## 2H-tungsten diselenide, complex of H at an interstitial site and Se-site N, 2H polytype, at the measured lattice, charge 0, atom: W with 1 N at 2.10 Å and 5 Se at 2.53 Å, 2.1 Å from the defect
r²SCAN ΔSCF results
remark: such values missed their lab check, which had only other elements
W 4f core-level binding energy shift from the defect-free crystal: 0.12 eV
W 4f initial-state CLS vs. defect-free bulk: 0.10 eV
core-hole screening component of the tungsten 4f XPS chemical shift vs. the defect-free crystal: 0.02 eV